Calculated properties

## OH-terminated amorphous HfO2 (6.7 OH nm⁻²), reaction O-H* + HfCpCl3 → O-Hf(C5H5)Cl2* + HCl (HfCpCl3 = trichloro(cyclopentadienyl)hafnium) at a full inhibitor layer of acetylacetone (enol) (bound by Hacac + OH* → C5H7O2* + H2O; 3.3 per nm²), supercell area 1.19 nm², p_gas = 10 Pa
transition-state theory on HSE06-D3(BJ)//r²SCAN+rVV10 results
remark: not checked against measurements; a surface atom is drawn up, over an unknown barrier; an unconfirmed saddle; one patch of a glass that a learned potential made; with estimated vibrations
log10 of the net rate per site in s⁻¹, ignoring competing reactions (150 °C): -21.4
log10 of the net rate per site in s⁻¹, ignoring competing reactions (250 °C): -17.9
log10 of the net rate per site in s⁻¹, ignoring competing reactions (350 °C): -15.5